First-principles data

According to r2SCAN meta-GGA, an In atom (bonded to 6 O; 3.27 Å from the defect) at an O vacancy holding two H (charge +2; as one H on metal and a hydroxyl; the missing O was bonded to 1 In, 1 Ga and 2 Zn; nearest metals Zn at 1.9 Å, Zn at 2.0 Å, Ga at 2.2 Å, In at 2.4 Å and Ga at 3.5 Å) in amorphous In-Ga-Zn-O (In:Ga:Zn = 1:4:1) (remark: not checked against measurements; a learned potential made the glass; the structure isn't a minimum in HSE06; without the cell's charged background, about 0.2 eV higher per unit of positive charge; with the core hole its sign may differ) has an initial-state In 1s binding energy relative to the average for indium in the defect-free film of 0.38 eV and an initial-state ΔBE(In 1s) vs. the same atom without the defect of 0.08 eV. At the r2SCAN molecular dynamics level, one impact of a neutral 5 eV H atom on GaN(0001) with 75% of a monolayer of Cl, counted per top Ga atom (θ_i = 0°, aimed at a spot 0.1 Å from the highest-lying Ga atom, trajectory line 1.78 Å from Cl lying 1.8 Å above the top and 1.85 Å from Cl lying 1.8 Å above the top, T = 0 K, depth counted down from the host's highest atom, negative above it) (remark: one trajectory, not a mean) shows a slab kinetic energy at 68.7 fs of 0.12 eV. According to r2SCAN+rVV10, an O vacancy near the a-Al₂O₃/SnO(001) interface (7.6 Å into the SnO from interface 1, total charge +1, reaction: H in the O vacancy → the vacancy + H on a nearby anion) (remark: one path at one site in one model; only H's modes are counted; not checked against measurements) has a ZPE correction to E_a,fwd with ordinary hydrogen (protium) of -0.022 eV, a ZPE correction to the forward barrier (D) of -0.015 eV, a zero-point shift of the backward barrier, protium of -0.188 eV, a ΔZPE‡_rev (D) of -0.133 eV, a ZPE correction to ΔE_rxn with ordinary hydrogen (protium) of 0.166 eV and a difference in zero-point energy between products and reactants, with deuterium of 0.118 eV. At the binary-encounter-Bethe (BEB) theory on G0W0 levels//ωB97X-D3(BJ) level, gaseous HfHCl3 (name: trichlorohydridohafnium) (remark: not checked against measurements) shows a Maxwell-averaged electron ionisation rate coefficient ⟨σv⟩ at T_e = 2 eV of 2.2e-16 m³/s, a Maxwell-averaged electron ionisation rate coefficient ⟨σv⟩ at T_e = 3 eV of 2.4e-15 m³/s, a Maxwell-averaged electron ionisation rate coefficient ⟨σv⟩ at T_e = 5 eV of 1.8e-14 m³/s and a Maxwell-averaged electron ionisation rate coefficient ⟨σv⟩ at T_e = 10 eV of 1e-13 m³/s. At the r2SCAN meta-GGA level, a free-standing 0.81 nm diameter [100] nanowire of zirconium trialuminide (space group I4/mmm) (D0₂₃ structure, 12 atoms per repeat unit, composition Al₉Zr₃) (remark: magnetic here, unlike the bulk, perhaps spuriously; functionals differ widely on its moments; its moments gain little, and may vanish with more k-points) shows a DOS at E_F of 0.671 states/(eV atom). According to r2SCAN meta-GGA, Ru substituting for W at the tetragonal WSi₂(110)/Ti-terminated TiN(111) coincidence interface (one solute per 0.71 nm² of interface, lattice-matched at 4:9 surface cells with a 0.2° twist, mismatch strain of 1.2% and 0.4% taken up by TiN) (remark: this method missed its lab check; an idealized interface, with no sites tried inside the TiN; the conductor would break within itself first) has a Rice-Wang change in work of separation per solute atom, solute on the TiN fracture surface (negative if embrittling) of 2.27 eV and a shift in the work of separation per unit interface area due to segregation, for cleavage leaving the solute on TiN of 0.51 J/m². At the r2SCAN+rVV10 level, the reaction AsH3(g) → AsH2* + H* (dissociative adsorption; AsH2 goes to the Ga atom and H to the As atom) at two bonded surface atoms (bare Ga and bare As) on clean (110) surface of GaAs strained in-plane by −1.5% (1.31 nm² supercell) shows a transition-state Bader charge of the reacting Ga atom of 0.74 e and a transition-state Bader charge of the reacting H atom of -0.15 e. According to HSE06 hybrid DFT, interstitial H near the interface of amorphous Al2O3 on bixbyite In2O3(001) (2.6 Å into the bixbyite In2O3 from interface 2, bonded to 1 O at charge +1, bonded to 1 In at charge -1) (remark: one site in one model) has a total spin magnetisation in charge state -1 of 0.00 Bohr magnetons, a d_min of the H atom (bond to In, q = -1) of 1.892 Å and a Q(H) from IAO analysis, charge state -1 of -0.23 e. According to r2SCAN on HSE06 geometries, the N_O–N_O center in IGZO (space group P2/m) (Ga and Zn ordered in rows, charge -1, spin 1/2, on the O site with 2 Ga and 2 Zn at a mean 2.03 Å and the O site with 2 Ga and 2 Zn at a mean 2.03 Å, about C1 symmetry, nucleus: O with 2 Ga at 1.87 to 2.19 Å and 2 Zn at 1.97 Å, 2.77 Å from the atom with the most spin) has a spin density integrated over the atom's Voronoi cell of 0.032 electrons. At the B2GP-PLYP-D3(BJ)//ωB97X-D3(BJ) level, the gas-phase channel e⁻ + YCl₃·C5H5N → YCl₃⁺ + C5H5N + 2 e⁻ (py: pyridine) (remark: not checked against measurements) shows a thermochemical threshold at 0 K of 12.35 eV. According to r2SCAN on HSE06 geometries, Ca on Hf's site next to Si on Hf's site in monoclinic HfO2 (space group P21/c) (charge -1, spin 1/2, about C1 symmetry, nucleus: Ca with 7 O at 2.19 to 2.78 Å, part of the defect, 2.78 Å from the atom with the most spin) (remark: this charge is never the stable one) has a ⁴³Ca nuclear quadrupole coupling constant of -6.04 MHz and a spin density integrated over the atom's Voronoi cell of 0.004 electrons. According to DFT (PBEsol), an isolated W adatom on Cu(100) with 25% Mg in the top layer (remark: not checked against measurements; the adatom is metastable, as it's lower once it enters or rearranges the surface; functionals disagree on its spin; the added element's arrangement is assumed) has an E_a for hopping along the fast-diffusion direction of 0.945 eV and an exchange diffusion barrier with a surface atom of 0.387 eV. According to rev-vdW-DF2, a single Ni_Al defect 2.9 Å beneath the Al-terminated NiAl(100) surface (remark: this method missed its lab check on pure metals) has an E_segr from a like site at 5.7 Å depth to this site (negative if exothermic) of -0.29 eV. According to HSE06 hybrid DFT, the point defect Ag_Al in aluminum nitride (charge +1, spin 3/2, about C3v symmetry, nucleus: Al with 4 N at 1.87 to 1.90 Å, 3.13 Å from the atom with the most spin, mean of 3 alike) (remark: the isotropic part lacks core polarization) has a smallest-magnitude principal value of the ²⁷Al hyperfine tensor of -3.95 MHz, an intermediate-magnitude principal value of the ²⁷Al hyperfine tensor of -5.07 MHz and a principal ²⁷Al hyperfine coupling of largest magnitude of -5.41 MHz. According to r2SCAN+rVV10, ZrO₂:(Al,Cl) in the polar Pca2₁ phase, 3.12% cation-site Al and 1.56% anion-site Cl (unstressed, disorder represented by a single Zr₃₁AlO₆₃Cl quasirandom cell) has an orientationally averaged static dielectric constant, clamped cell of 25.4, a static dielectric constant along the long a axis at fixed strain of 20.8, a κ along b (static, fixed strain) of 27.1 and a κ along the polar axis c (static, fixed strain) of 28.3. At the rev-vdW-DF2 level, Ir_Ti in Ti₅Si₃(0001) (Si/Ti-terminated, site depth 1.1 Å) shows a vertical offset of Ir above the highest atoms of the clean substrate of -1.26 Å, an Ir displacement from the ideal lattice site of 0.13 Å, an Ir–Si NN distance of 2.46 Å, an Ir–Ti NN distance of 2.57 Å, a net charge on iridium (Bader partitioning) of -1.48 e and a maximal displacement magnitude among host atoms of 0.20 Å.